Calculated properties

Crystal  Symmetry  System  Method  Remark  Result  observed
Al4TiO8  #12  Ge atom occupying an Al lattice site (Ge_{Al}) (4-fold site), 1/12 substitution  HSE06  doubtful: a hybrid seldom loses a moment, so this one has probably kept a false state from its start  calculated largest spacing between adjacent energy levels near the Fermi level 3.986 eV; calculated E_LUMO − E_HOMO 0.000 eV; net spin magnetic moment per cell 0.000 μ_B; maximum atom-resolved spin moment 0.000 μ_B  -
hexagonal delafossite ScCuO2  -  Y atom occupying a Sc lattice site (Y_{Sc}), 1/8 substitution  SOGGA  -  calculated largest spacing between adjacent energy levels near the Fermi level 2.248 eV; calculated E_LUMO − E_HOMO 2.248 eV  undoped ScCuO2 (phase not stated): optical gap 3.3 eV
trirutile-type NiTa2O6  -  -  SOGGA  -  calculated largest spacing between adjacent energy levels near the Fermi level 0.761 eV; calculated E_LUMO − E_HOMO 0.761 eV  -
Cd6S5Se  #157  neutral S-site vacancy (V_{S}) (site 2 of 2), 36-site supercell  LDA  -  calculated largest spacing between adjacent energy levels near the Fermi level 1.508 eV; calculated E_LUMO − E_HOMO 1.508 eV  -
PbCd7S8  #38  As atom occupying a S lattice site (As_{S}) (site 3 of 4), 12.5% As doping  r2SCAN+rVV10  -  calculated largest spacing between adjacent energy levels near the Fermi level 0.467 eV; calculated E_LUMO − E_HOMO 0.000 eV  -
Mg4STe3  #31  Sb atom occupying a S lattice site (Sb_{S}), 1/4 substitution  M11  doubtful  calculated largest spacing between adjacent energy levels near the Fermi level 5.150 eV  -
chalcopyrite CuGaSe2  -  Pt atom occupying a Cu lattice site (Pt_{Cu}), 10% Pt doping  HSE03  -  calculated largest spacing between adjacent energy levels near the Fermi level 0.784 eV; calculated E_LUMO − E_HOMO 0.784 eV; net spin magnetic moment per cell 1 μ_B; maximum atom-resolved spin moment 0.499 μ_B  undoped CuGaSe2 (I-42d): band gap 1.68 eV (bulk)
InAl2NP2  I-4m2  -  r2SCAN0  -  calculated largest spacing between adjacent energy levels near the Fermi level 1.926 eV; calculated E_LUMO − E_HOMO 1.926 eV  -
CaIn2O4  #63  -  HSE06  -  calculated largest spacing between adjacent energy levels near the Fermi level 3.215 eV; calculated E_LUMO − E_HOMO 3.215 eV  CaIn2O4 (Pnma): band gap 3.2 eV (powder, approximate, RuO2-loaded photocatalyst)
Mg3Zn3S4Se2  Cm  Sb substituting for Se (next to 2 Mg and 2 Zn), 1 in 6  GW (G0W0@r2SCAN)  -  calculated largest spacing between adjacent energy levels near the Fermi level 1.480 eV; calculated E_LUMO − E_HOMO 1.480 eV  -
Ba4SeTe3  Pmmm  -  PBEsol  -  calculated largest spacing between adjacent energy levels near the Fermi level 1.478 eV; calculated E_LUMO − E_HOMO 1.478 eV  -
MgZn6O7  Imm2  neutral O vacancy (site 1 of 4), 28-atom cell  LDA  -  calculated largest spacing between adjacent energy levels near the Fermi level 0.870 eV; calculated E_LUMO − E_HOMO 0.870 eV  -
TiSiC2  #115  -  DD-r2SCANH  -  calculated largest spacing between adjacent energy levels near the Fermi level 1.449 eV; calculated E_LUMO − E_HOMO 1.449 eV  -
Mg2SiO4  #36  H atom occupying an O lattice site (H_{O}) (site 1 of 4), 1/24 substitution  HSE06  -  calculated largest spacing between adjacent energy levels near the Fermi level 4.576 eV; calculated E_LUMO − E_HOMO 1.659 eV; net spin magnetic moment per cell 1 μ_B; maximum atom-resolved spin moment 0.084 μ_B  undoped Mg2SiO4 (forsterite, Pnma): band gap 8.8 eV
cubic antiperovskite Na3TeH  -  As atom occupying a Te lattice site (As_{Te}), 1/8 substitution  r²SCAN  -  calculated largest spacing between adjacent energy levels near the Fermi level 2.660 eV; calculated E_LUMO − E_HOMO 0.000 eV  -
H6AlO4I  #15  Te atom occupying an I lattice site (Te_{I}), 1/4 substitution  DD-r2SCANH  doubtful  calculated largest spacing between adjacent energy levels near the Fermi level 3.451 eV  -
Ga4Al2PAs5  R3  -  PBEsol  -  calculated largest spacing between adjacent energy levels near the Fermi level 0.796 eV; calculated E_LUMO − E_HOMO 0.796 eV  -
In5AlN6  #156  neutral Al-on-In antisite defect (Al_{In}) (site 2 of 5), 36-site supercell  PBEsol0  -  calculated largest spacing between adjacent energy levels near the Fermi level 1.555 eV; calculated E_LUMO − E_HOMO 1.555 eV  -
CuZn2AlTe4  #121  Pb atom occupying an Al lattice site (Pb_{Al}), 1/5 substitution  HSE06  -  calculated largest spacing between adjacent energy levels near the Fermi level 1.058 eV; calculated E_LUMO − E_HOMO 0.393 eV; net spin magnetic moment per cell 1 μ_B; maximum atom-resolved spin moment 0.114 μ_B  -
In4Al2P5As  #8  neutral As-on-P antisite defect (As_{P}) (site 4 of 5), 48-site supercell  WC  -  calculated largest spacing between adjacent energy levels near the Fermi level 1.133 eV; calculated E_LUMO − E_HOMO 1.133 eV  -
CsPS3  #71  -  TASK  -  calculated largest spacing between adjacent energy levels near the Fermi level 2.830 eV; calculated E_LUMO − E_HOMO 2.830 eV  -
Cs3ReO4  #44  As atom occupying an O lattice site (As_{O}) (5-fold site), 25% As doping  rev-vdW-DF2  -  calculated largest spacing between adjacent energy levels near the Fermi level 1.742 eV; calculated E_LUMO − E_HOMO 0.000 eV  -
GeCu2O4  #70  Mo atom occupying a Ge lattice site (Mo_{Ge}), 1/4 substitution  revPBE0  -  calculated largest spacing between adjacent energy levels near the Fermi level 1.998 eV; calculated E_LUMO − E_HOMO 0.798 eV; net spin magnetic moment per cell 0.000 μ_B; maximum atom-resolved spin moment 0.735 μ_B  -
Ni4ZnO5  #12  -  HSE12s  not the ground state  calculated largest spacing between adjacent energy levels near the Fermi level 3.933 eV; calculated E_LUMO − E_HOMO 3.933 eV; maximum atom-resolved spin moment 1.803 μ_B  -